Simulation summary

compound; symmetry; system; method; remark; result
F-terminated m-HfO2(-111) (18.3 F nm⁻²); -; "surface O atom (bonded to 3 Hf; 4.7 Å below the adsorbate-free surface's top heavy atom; one of 3 alike) beside intact adsorbed aniline, θ = 0.76 nm⁻²"; r2SCAN ΔSCF on r2SCAN+rVV10 geometries; "its lab check passed, but had no case like this; the surface is metastable, as it has a lower form; a bond of the surface opens"; "core-level O 1s binding energy (from the vacuum level of the adsorbate-free surface, calibrated to one measured line) 537.36 eV; core-level O 1s binding-energy shift (relative to the substrate's own line) -0.48 eV; initial-state part of the O 1s shift (relative to the substrate's own line) -0.37 eV; final-state (screening) part of the O 1s shift (relative to the substrate's own line) -0.11 eV"
alpha-quartz germanium(IV) oxide; P3121, No. 152; point defect B_Ge, charge 0, spin 1/2, about C1 symmetry, nucleus: Ge with 4 O at 1.74 Å, 4.43 Å from the atom with the most spin; PBEsol on HSE06 geometries; -; "quadrupole coupling eQVzz/h of ⁷³Ge 7.79 MHz; net spin on the atom (in its Voronoi cell) 0.000 electrons"
gas-phase reaction Si(nBu)Cl3 → SiHCl3 + C4H8; -; C4H8: 1-butene; CCSD(T)//PBE0-D3(BJ); not checked against measurements; activation enthalpy at 298 K (one step) 323.3 kJ/mol
first intermediate in the aqueous cleavage of the Si-N bond of Si(NHSiH3)(NH2)2-NHSiH3 (a cluster model of silicon nitride) by acid hydrolysis with H3O⁺; -; "3 further explicit waters, etchant at 1 mol/L, associative path; at this point: adduct"; ωB97M-V/SMD//B3LYP-D4; -; "Si-N Wiberg bond order (bond to the leaving group) 0.78; intrinsic atomic orbital charge on the central Si 1.72 e; intrinsic atomic orbital charge on the leaving N -1.18 e; Si-O Wiberg bond order (new bond) 0.39"
amorphous SiO2 film surface with an areal OH density of 4.1/nm²; -; reaction OH* + Hacac → acac* + H2O (Hacac = acetylacetone (enol)), surface cell area 1.45 nm², p = 10 Pa; transition-state theory on optB88-vdW//r2SCAN+rVV10; "r2SCAN+rVV10 missed its lab check on sticking probabilities; a higher saddle may lie on the way; one patch of a glass that a learned potential made; the slab has a lower form"; "Arrhenius activation energy of the reaction from the adsorbed state (250 °C) 1.48 eV; log10 of the rate constant of the reaction from the adsorbed state in s⁻¹ (250 °C) -2.5; log10 of the reverse rate constant in s⁻¹ (250 °C) 9.6; log10 of the reaction probability per collision (250 °C) -8.8"
wurtzite GaN; P63mc; interstitial O, charge 0, Cs symmetry, local vibrational mode: the highest of 3, mainly a stretch of N-O; r2SCAN meta-GGA; -; "share of the mode's kinetic energy (on the defect's O) 0.56; share of the mode's kinetic energy (on an N 1.46 Å from the defect's O) 0.42; angle of the motion from the c axis (for the defect's O) 15 degrees"
F absorbed interstitially just beneath the CoAl(110) surface with Al/Co termination; -; F areal density 1.5 nm⁻², energetically preferred site between 2.15 and 4.3 Å deep; r2SCAN+rVV10 on rescaled rev-vdW-DF2 geometries; "the same calculation in rev-vdW-DF2 missed its lab check on pure metals; the slab may have a lower magnetic state"; "absorption energy (F taken from gaseous HF minus ½ H2, negative if exothermic) 3.57 eV; energy relative to F on the surface 4.60 eV"
first activated complex formed as HBr splits the zirconium–oxygen bond of Zr(OH)3-OZr(OH)3 (a cluster mimicking ZrO2) in aqueous solution; -; "3 further explicit waters, etchant at 1 mol/L, its parts already together, a path on which the metal first binds the new group; at this point: Zr-Br forms"; B3LYP-D4/C-PCM; -; "Zr-O distance (bond to the leaving group) 2.100 Å; magnitude of the imaginary frequency 44 cm-1; Zr-Br distance (forming bond) 3.780 Å; angle between the forming bond and the bond to the leaving group 56 degrees"
gaseous TaCl3Br2; -; name: dibromotrichlorotantalum; ωB97M-V without VV10//ωB97X-D3(BJ); not checked against measurements; mean static electronic polarizability 19.5 Å³
AlN(10-10) with coadsorbed NH2 and H, one on each first-layer Al and N atom, respectively; -; "surface N atom (bonded to 2 H and Al, and to Al of the adsorbate; donating 2 H bonds to N; level with the adsorbate-free surface's top heavy atom; one of 2 alike) beside the adsorbed product of the step N-H* + AlBr3 → N-AlBr2* + HBr, θ = 1.08 nm⁻²"; HSE06 ΔSCF on r2SCAN+rVV10 geometries; "its lab check passed, but had no case like this; the product may have lower forms"; "core-level N 1s binding energy (from the vacuum level of the adsorbate-free surface, calibrated to one measured line) 402.39 eV; core-level N 1s binding-energy shift (relative to the substrate's own line) 1.45 eV"
an N dangling bond (backed by three Si) with added H near the interface of Si3N4 on Si(111); -; 5.1 Å into the amorphous Si3N4 from interface 1; HSE06 hybrid DFT; "one site in one model; a lower structure may be missing; not checked against measurements"; "binding energy (positive if bound) relative to a free H atom (Fermi level at the VBM of Si) 3.46 eV; binding energy (positive if bound) relative to a free H atom (Fermi level at mid-gap of Si) 2.90 eV; binding energy (positive if bound) relative to a free H atom (Fermi level at the CBM of Si) 2.34 eV"
B33 ZrNi; -; r2SCAN-relaxed structure, a < c < b; LAK; the lattice has imaginary phonons at 295 K in one or more functionals; "product ρλ of resistivity and mean free path (constant mean free path, along a) 12.0 ×10⁻¹⁶ Ω m²; product ρλ of resistivity and mean free path (constant mean free path, along b) 18.6 ×10⁻¹⁶ Ω m²; product ρλ of resistivity and mean free path (constant mean free path, along c) 20.2 ×10⁻¹⁶ Ω m²; product ρλ of resistivity and mean free path (constant mean free path, from the conductivity's mean over directions) 16.1 ×10⁻¹⁶ Ω m²"